Calculated properties

Q: What does DFT (r2SCAN) give for v_Zr× (11-fold site) in trigonal Zr₆PdTe₂ (No. 157) (calculated in a cell of 27 atoms)?
A: The average outward displacement of the defect's nearest neighbors is -0.042 Å and the maximum host-atom displacement is 0.085 Å.